At the r²SCAN-D4//ωB97X-D3(BJ) level, gaseous Co(C2Me2)(CO)2(NO) (name: (2-butyne)dicarbonyl(nitrosyl)cobalt) (remark: not checked against measurements) shows a vertical ionization potential of 7.60 eV, an adiabatic ionization energy of 7.37 eV and an adiabatic electron affinity (EA_a) of 0.94 eV.
At the CCSD(T)//ωB97X-D3(BJ) level, gaseous SiMe2(OtBu) (name: (tert-butoxo)dimethylsilicon) (remark: not checked against measurements) shows a vertical ionization potential of 7.02 eV, an adiabatic ionization energy of 5.77 eV, a vertical electron affinity of 0.39 eV, an adiabatic electron affinity (EA_a) of 1.03 eV and an anion vertical electron detachment energy (VEDE) of 1.60 eV.